r²SCAN+rVV10 predicts that Y3PTe2 (space group P-3m1, no. 164) has a formation enthalpy of -1.72 eV/atom.